DFT results

- MgS, (001) film, about 10 Å thick, with Cd for the outermost Mg: HSE06@PBE ionization energy 5.38 eV
- HfGeO4 in P2/c, (001) surface, 9.9 Å film: WC ionization energy 5.52 eV
- PbCdSSe in R3m, no. 160, (11-20) facet, 4.2 Å slab: PBE0@PBE ionization energy 6.23 eV
- GaAlPSb in R3m, (11-20) surface, 8.3 Å film: PBE ionization energy 5.01 eV
- Al5GaN6 in P31m, no. 157, (10-10) facet, 4.7 Å slab: PBEsol ionization energy 5.46 eV
- LiScS2 in P-6m2, no. 187, (11-20) facet, 8.7 Å slab: PBE ionization energy 5.10 eV
- GaAlO3 in R3c, no. 161, (11-20) facet, 7.4 Å slab: PBEsol+D3 ionization energy 7.05 eV
- ordered Zr0.5Ti0.5O2 in Pmn21, no. 31, (100) facet, 7.8 Å slab: PBEsol ionization energy 7.39 eV
- ordered In0.25Ga0.75Se, freestanding sheet: PBEsol (remark: doubtful) ionization energy 5.93 eV
- AgTlSe in Pnma, (010) surface, 4.6 Å film: LDA ionization energy 4.18 eV
- Sr3CrN3 in P63/m, (0001) surface, 5.3 Å film: PBEsol (remark: doubtful) ionization energy 2.38 eV
- AsPTe3, freestanding sheet: LDA ionization energy 4.62 eV